With r2SCAN0, we obtain for AlBO3 (Pbcn) a magnetic moment of 0.00 μB per atom.